{"compound": "HgCd3Se4", "space_group": "P-43m", "method": "HSE", "min. optical phonon freq. at Γ (imag. as negative) [1/cm]": 32.14}
{"compound": "LiSr2CuO4", "space_group": "P4/mmm", "method": "PET-OMat-S+D3(BJ) (machine-learned potential)", "min. optical phonon freq. at Γ (imag. as negative) [1/cm]": 115.2, "isotropic average of the lattice thermal conductivity tensor at 300 K [W/m-K]": 6.855, "phonon thermal conductivity perpendicular to the c-axis at 300 K [W/m-K]": 6.176, "lattice contribution to the c-axis thermal conductivity at 300 K [W/m-K]": 8.213, "direction-averaged lattice contribution to the thermal conductivity at 300 K with every element isotopically pure [W/m-K]": 6.923}
{"compound": "Y5InN6", "space_group": "P2/m", "system": "+1.6% biaxial strain in the (010) plane", "method": "r²SCAN", "min. optical phonon freq. at Γ (imag. as negative) [1/cm]": 70.59}
{"compound": "Ta2CrFe", "space_group": "Fm-3m", "system": "+3% biaxial strain parallel to (001)", "method": "GGA-PBEsol", "min. optical phonon freq. at Γ (imag. as negative) [1/cm]": 147.9}
{"compound": "NbW2", "space_group": "C2/m", "method": "HSE", "min. optical phonon freq. at Γ (imag. as negative) [1/cm]": 158.7}
{"compound": "MgHfAg4", "space_group": "Cmmm", "system": "under an applied pressure of 1.5 GPa", "method": "r²SCAN", "min. optical phonon freq. at Γ (imag. as negative) [1/cm]": 31.35}
{"compound": "Sc3YO6", "space_group": "P3m1", "method": "r²SCAN", "min. optical phonon freq. at Γ (imag. as negative) [1/cm]": 95.54}
{"compound": "FrGaO2", "space_group": "I-42d", "system": "-3.6% biaxial strain in the (001) plane", "method": "GGA-PBEsol", "min. optical phonon freq. at Γ (imag. as negative) [1/cm]": 25.01, "mean electronic dielectric constant ε_∞": 3.913, "mean long-wavelength refractive index": 1.978, "signed birefringence (n_ε − n_ω)": -0.005}
{"compound": "GeSi7", "space_group": "Cm", "system": "at the lattice parameters of SnSi7", "method": "GGA-PBEsol", "min. optical phonon freq. at Γ (imag. as negative) [1/cm]": 98.22}
{"compound": "eta-AuSn4", "space_group": "Ccce", "system": "+0.8% biaxial strain parallel to (010)", "method": "GGA-PBEsol", "min. optical phonon freq. at Γ (imag. as negative) [1/cm]": 29.69}
{"compound": "Mn2CdHgS3Se", "space_group": "Pm", "system": "at the lattice parameters of Zn2CdHgS3Se", "method": "MACE-MPA-0 (machine-learned potential)", "min. optical phonon freq. at Γ (imag. as negative) [1/cm]": 24.76}
{"compound": "Hf2ZrTiO8", "space_group": "Cmm2", "system": "+2.4% biaxial strain in the (001) plane", "method": "GGA-PBEsol", "min. optical phonon freq. at Γ (imag. as negative) [1/cm]": 48.03, "mean electronic dielectric constant ε_∞": 5.514, "mean long-wavelength refractive index": 2.348}